Calculated properties

formula; case; method; remark; result
zincite (zinc oxide); point defect As_O, charge -1, no free-carrier scattering, 1e20 defects/cm³; PBEsol (partly with r2SCAN force constants) + T-matrix and Boltzmann transport; "the same calculation in r2SCAN missed its lab check on dopants that give free carriers; the defect's scattering is probably a little low; the longest shear waves are probably too slow"; "mean phonon-defect scattering rate (0.5 THz) 0.094 ns⁻¹; mean phonon-defect scattering rate (1 THz) 2.2 ns⁻¹"
amorphous InGaZnO4; "Zn atom (bonded to 4 O; to 5 O without the defect; 3.19 Å from the defect) at an O vacancy holding two H (charge 0; as one H on metal and a hydroxyl; the missing O was bonded to 3 In; nearest metals In at 2.0 Å, In at 2.1 Å, In at 2.3 Å, Zn at 3.0 Å and Zn at 3.2 Å)"; r2SCAN; "such values missed their lab check; a learned potential made the glass; it may ionize in a larger cell; includes a lasting rearrangement of the glass"; "quadrupole coupling C_Q of ⁶⁷Zn 28.9 MHz; field-gradient asymmetry η 0.87"
TiN(111) covered by 2/3 ML O + 1/3 ML OH, both on the N sites that continue the bulk lattice; "Cl atom (bonded to Mo, and to Ti of the surface; Cl-Mo 2.61 Å, Cl-surface Ti 2.39 Å) of intact adsorbed MoOCl4, coverage 1.08 per nm²"; RPBE ΔSCF on r2SCAN+rVV10 geometries; "its lab check passed, but had no case like this; an idealized termination; a bond of the surface opens"; core-level Cl 2p3/2 binding energy (from the Fermi level, calibrated to one measured line) 198.52 eV
aqueous oxidation of the Si-Si bond of SiH(OH)-SiH2 in the ring SiH(OH)(SiH2)4 (a cluster model of amorphous silicon) by H2O2; 3 further explicit waters, etchant at 1 mol/L, multistep oxidation; LC-ωPBE-D3(BJ)/SMD//B3LYP-D4; this method missed its lab check; "Gibbs energy barrier at 25 °C (largest rise from the reactants or any minimum reached first) 107.1 kJ/mol; log10 of the Eyring rate per bond in s⁻¹ (25 °C, 1 mol/L of etchant) -6.0"